Simulation summary

Ni2NbSi (space group Fm-3m, no. 225) was studied in GGA-PBEsol, where its volume equals 12.4 Å³ per atom.
Mg3Nb6O11 (space group P-3m1) (+1.5% biaxial strain in the (10-10) plane) was studied in GGA-PBEsol, where its energy relative to the unstrained cell equals 5.341 meV/atom and its mean in-plane stress, positive in tension equals 5.109 GPa.
BaBiSe2F (space group P4/nmm) (+0.5% uniaxial strain along [110]) was studied in GGA-PBEsol, where its energy relative to the unstrained cell equals 0.162 meV/atom and its uniaxial stress, positive in tension equals 0.429 GPa.
Within HSE, NiCo4RhPt2 (space group P4/mmm, no. 123) is found to have a calculated band gap of 0.00 eV.
C3IN (space group P2_1/m, no. 11) (external pressure of 3 GPa) was studied in rev-vdW-DF2, where its volume equals 17.2 Å³ per atom.
Within GGA-PBEsol, InVTiC (space group P6_3mc, no. 186) is found to have a bulk modulus of 141 GPa.
Within RPA@PBEsol, Fe2CoSi (space group Fm-3m, no. 225) (remark: doubtful: it includes the strain energy of another functional's geometry) is found to have a formation energy of -0.15 eV per atom.
Within GGA-PBEsol, Ir3Ti2Sc2 (space group R-3m, no. 166) (+3% uniaxial strain parallel to [1-100]) is found to have a volume of 17.3 Å³ per atom.
Within MGGAC, CaAg2I4 (space group C2/m, no. 12) (remark: doubtful) is found to have a hole mass (harmonic mean over directions) of 0.729 m_e.
Within GGA-PBEsol, Pd2RuMg3Ge3 (space group P-62m, no. 189) is found to have a volume of 15.9 Å³ per atom.
Within LAK, Mn3FePt4 (space group P4/mmm) (remark: not the ground state) is found to have a net magnetic moment of 2.16 μB per atom.
Within HSE, InSc2Te (space group P6_3/mmc, no. 194) is found to have a formation energy of -0.80 eV per atom.
Within LDA (VWN), Fe4TaV (space group F-43m, no. 216) (remark: doubtful) is found to have a calculated band gap of 0.00 eV.
CdUBa2O6 (space group Fm-3m, no. 225) was studied in GGA-PBEsol, where its elastic Debye temperature equals 329.9 K.
Within GGA-PBEsol, B3Al4As6Sb (space group Imm2, no. 44) is found to have a volume of 19.4 Å³ per atom.
Within GGA-PBEsol, Zn4Sc3Si4 (space group Immm, no. 71) is found to have a formation energy of -0.45 eV per atom.